Calculated properties

- β-LiSn, neutral vacant Sn site (VSn) (site 2 of 2), 24-atom cell, Li-rich: DFT (LDA) (remark: doubtful: it includes the strain energy of another functional's geometry) ΔE_f 0.33 eV
- BaSbAs (space group P3m1), (11-20) face, 12.0 Å film: DFT (LDA) DOS within ~0.2 eV of E_F 0.370 states/eV per atom
- MnAu5Cu2 (space group Pbam), neutral Cu vacancy, 32-atom cell, from the pure elements: DFT-PBEsol ΔE_f 0.61 eV
- YScCS (space group P63mc), (11-20) face, 8.9 Å film: PET-OMat-S (machine-learned potential) surface energy per unit area 1.47 J/m²
- Ga5AlNP5 (space group Pm), neutral Ga vacancy (site 5 of 5), 24-atom cell: r²SCAN+D3(BJ) (remark: doubtful: the moment doesn't fit the electron count, so bands are partly filled on this k-mesh) total spin moment per cell 2.005 μB, largest atomic spin magnetic moment 0.410 μB
- Ba2AgO4 (space group I4/mmm), (1 0 0) face, 10.3 Å film: DFT (LDA) (remark: doubtful: it includes the strain energy of another functional's geometry) surface energy per unit area 0.98 J/m²
- SrPdSb (space group I41md), neutral vacant Sb site (VSb), 30-atom cell: SG4 DOS within ~0.4 eV of E_F 0.478 states/eV per atom
- Sc3Co2Zn3 (space group P-62m), neutral Zn self-interstitial (Zn(i)), 24-atom cell: DFT (LDA) DOS within ~0.4 eV of E_F 0.755 states/eV per atom
- Sr2NiBiO6 (space group I4/mmm): DFT-r2SCAN DOS within ~0.4 eV of E_F 0.118 states/eV per atom
- VMo4GeSi2 (space group I4/mcm): DFT-PBEsol (remark: without LO-TO splitting) highest optical phonon frequency at Γ 410 1/cm
- beta-Ti3Au (space group Pm-3n), Li substituting for Ti (LiTi), 1 in 24: MACE-MPA-0 (machine-learned potential) energy of substitution 1.05 eV
- Cu2AgSn3Sb3 (space group R3): r²SCAN-L DOS within ~0.4 eV of E_F 0.445 states/eV per atom
- Ca2TiNi3As4 (space group C222), Sb substituting for As (SbAs) (site 2 of 3), 1 in 12: DFT-HSE06 DOS within ~0.4 eV of E_F 0.339 states/eV per atom
- AgCuHgGeSe4 (space group I-4), neutral Cu vacancy, 32-atom cell, from the pure elements: r²SCAN+D3(BJ)-ATM ΔE_f 0.52 eV
- CoIr5Cu2Al6 (space group Pm): DFT-HSE06 DOS within ~0.4 eV of E_F 0.364 states/eV per atom, spin polarisation in the vicinity of the Fermi level -3.12 %, largest atomic spin magnetic moment 2.050 μB
- Sc6In2O (space group Fm-3m): DFT-r2SCAN DOS within ~0.4 eV of E_F 1.026 states/eV per atom
- Ni2InSn (space group Pmm2), neutral Sn-on-In antisite defect (SnIn) (next to 1 In, 6 Ni and 2 Sn), 24-atom cell: DFT-PBEsol DOS within ~0.4 eV of E_F 0.527 states/eV per atom
- GeS, sheet: DFT-PBEsol theoretical band gap 1.24 eV
- Pt2PdSn6 (space group P-3m1): DFT-PBEsol (remark: without LO-TO splitting) highest optical phonon frequency at Γ 153 1/cm
- LuTaO4 (space group I41/a): DFT-r2SCAN length of lattice vector a 5.147 angstrom, c lattice constant 10.81 angstrom, calculated density 9.736 g/cm³, average nearest-neighbor distance ⟨d_NN⟩ 1.954 angstrom, mean bond length at the Lu site for 8-fold coordination 2.317 angstrom [expt.: LuTaO4 (phase not stated): density = 9.75 g/cm³]
- Mg3RhPt2 (space group P-3m1), Cd substituting for Mg (CdMg) (next to 4 Pt and 4 Rh), 1 in 24: r²SCAN+SOC (remark: doubtful: it includes the strain energy of another functional's geometry) energy of substitution 1.00 eV
- ZrTi6Sb6 (space group P6/mmm), (10-11) face, 8.6 Å film: DFT-HSE06 workfunction 4.08 eV
- Chevrel-phase SrMo6S8, P substituting for S (PS) (3-fold site), 1 in 16: DFT-PBEsol DOS within ~0.4 eV of E_F 0.556 states/eV per atom
- InMnF3 (space group Ama2), (1 0 0) face, 4.1 Å film: r²SCAN+rVV10 (remark: not the ground state) ionization energy 5.71 eV
- BaPdSnSi2 (space group I4mm), Ni substituting for Pd (NiPd), 1 in 5: DFT-r2SCAN DOS within ~0.4 eV of E_F 0.334 states/eV per atom
- Sr2TcO4 (space group I4/mmm): DFT-PBEsol theoretical band gap 0.00 eV
- TaNiGa, (110) thin film, about 12 Å thick: DFT-PBEsol workfunction 4.41 eV
- ordered Ga0.6Al0.4P (space group C2), (1 0 0) face, 12.9 Å film: DFT-r2SCAN CBM depth below vacuum 3.60 eV
- Mg2Cd2STe3 (space group P1), As substituting for Te (AsTe) (next to 3 Cd and 1 Mg), 1 in 12: DFT-r2SCAN length of lattice vector a 4.387 angstrom, unit-cell edge length b 7.739 angstrom, c lattice constant 7.750 angstrom, mean distance between the dopant and its 4 nearest neighbours 2.585 angstrom, per-atom volume change ΔV/V_0 -1.463 %
- MgYAg6 (space group C2/m), Ta substituting for Y (TaY), 1 in 4: DFT-r2SCAN energy of substitution 2.62 eV
- Hf2BC3 (space group Imm2): MACE-MPA-0 (machine-learned potential) Debye temperature from elastic constants 499.6 K
- Ti4NiGaN2 (space group P-6m2), Cd substituting for Ga (CdGa), 1 in 4: DFT-HSE06 DOS within ~0.4 eV of E_F 0.471 states/eV per atom